First-principles data

Task: estimate the r2SCAN+rVV10 with HSE06 band edges result for the SiC (110) [F-43m]/rhombohedral B6As (10-11) heterojunction.
Answer: valence band step from the substrate to the film 0.0877 eV and conduction band step from the substrate to the film -1.08 eV

Task: estimate the r2SCAN+rVV10 result for trigonal Ge2Sb2Te5 (0001)/fluorite CaF2 (111).
Answer: work per unit area to separate the interface into two free surfaces 0.209 J m⁻², minimum distance across the interface d_min 3.19 Å and interface dipole 0.222 eV

Task: estimate the r2SCAN+rVV10 result for Mo2N (100) covered by Ag (001).
Answer: reversible work per unit area to separate the interface into two free surfaces 2.29 J m⁻², effective work of adhesion min(W_sep, 2γ_metal) 2.29 J m⁻², Young's contact angle 40.1 deg and interfacial distance 2.29 Å

Task: estimate the r2SCAN+rVV10 result for Fm-3m Ag(110) on P21212 As2SO6(001) (remark: this method failed a lab check: work of separation).
Answer: work per unit area to separate the interface into two free surfaces 0.400 J m⁻²

Q: What does DFT (r2SCAN) give for ScRbO2 in P63/mmc?
A: The W_adh with Ag(001) (DFT, r²SCAN) is 0.30 J m⁻², the r2SCAN interface energy with Ag(001) is 1.33 J m⁻² and the adhesion-to-cohesion ratio for contact with silver (001) at the r²SCAN level is 0.15.

Task: estimate the a dielectric-dependent hybrid + SOC result for the Ba0.5Sr0.5Sn0.25Ge0.75O3/KNbO3 heterojunction, coherently strained to (001)-oriented Ba0.5Sr0.5Sn0.25Ge0.75O3.
Answer: valence band step from the second layer to the first layer 0.238 eV, calculated energy gap of the first layer 2.25 eV and calculated energy gap of the second layer 2.97 eV

Task: estimate the r2SCAN+rVV10 result for orthorhombic NiSi (011)/orthorhombic CaNb2O4 (011).
Answer: minimum distance across the interface d_min 1.67 Å and interface dipole 1.50 eV

Q: What does r2SCAN+rVV10 give for hexagonal Mo2GaC (10-10)/tetragonal ZnSnAs2 (101) (remark: this method failed a lab check: work of separation)?
A: The work per unit area to separate the interface into two free surfaces is 1.25 J m⁻².

Task: estimate the r2SCAN+rVV10 result for Pbcm TlF(100) on Fd-3m Si(110).
Answer: work per unit area to separate the interface into two free surfaces 0.282 J m⁻², minimum distance across the interface d_min 3.00 Å and interface dipole -0.999 eV

Task: estimate the r2SCAN+rVV10 result for the (10-10) Bi3CuZr5 surface in P63/mcm.
Answer: γ_surf 1.27 J m⁻²

Q: What does r2SCAN+rVV10 give for fluorite-type PrH2 (110)/c-BN (110)?
A: The minimum distance across the interface d_min is 2.59 Å and the interface dipole is -2.27 eV.

Q: What does r2SCAN+rVV10 give for rhombohedral Bi3Se4 (0001)/tetragonal Sr3Ti2O7 (001) (remark: this method failed a lab check: work of separation)?
A: The work per unit area to separate the interface into two free surfaces is 0.376 J m⁻².